1. As2TeSe2 [R3m], holes: HSE06 + spin-orbit coupling Seebeck coefficient at 600 K and a carrier concentration of 1e+18 cm⁻³ 647 μV K⁻¹, Seebeck coefficient at 600 K and a carrier concentration of 1e+19 cm⁻³ 457 μV K⁻¹, Seebeck coefficient at 600 K and a carrier concentration of 1e+20 cm⁻³ 265 μV K⁻¹, Seebeck coefficient at 600 K and a carrier concentration of 1e+21 cm⁻³ 102 μV K⁻¹
2. Ce2AuP2O [P-1]: DFT-r2SCAN smallest phosphorus–phosphorus separation d_min 2.21 Å, minimum cerium–oxygen bond distance d_min 2.38 Å, minimum gold–phosphorus bond distance d_min 2.40 Å
3. Tl2PbZrS4 [C2/c], at 300 kelvin: r2SCAN+rVV10 upper cut-off frequency enclosing 50% of the integrated spectral thermal conductivity κ(ω) for 100 nm grains 28 1/cm, upper cut-off frequency enclosing 90% of the integrated spectral thermal conductivity κ(ω) for 100 nm grains 152 1/cm
4. CaScF5 [Immm]: DFT-HSE06 clamped-ion dielectric permittivity ε(∞) 1.99, refractive index 1.41, birefringence 0.030, sub-bandgap reflectance 0.029, electronic polarisability 6.61 Å³ per formula unit
5. indium sulfide (In2S3) [Imm2]: r2SCAN + spin-orbit coupling intrinsic σ/τ at 900 K 0.0037 ×10¹⁸ per Ω m s
6. murdochite-type Ni6MnO8, at 300 kelvin: r2SCAN+U 3rd-order/2nd-order force ratio in percent for thermal displacements with classical statistics 15, percentage contribution of four-phonon processes to the scattering of heat-carrying phonons 5, wave-like tunneling share of κ_L in percent 3
7. Bi6MnSe10 [R-3m]: r2SCAN+rVV10 average phonon frequency of the Bi atoms 74 1/cm, average phonon frequency of the Mn atoms 121 1/cm, average phonon frequency of the Se atoms 122 1/cm
8. MgGeSb2 [I-42d]: r2SCAN+rVV10 Mg RMS displacement per axis at 298 K 0.142 Å, Ge RMS displacement per axis at 298 K 0.117 Å, Sb RMS displacement per axis at 298 K 0.122 Å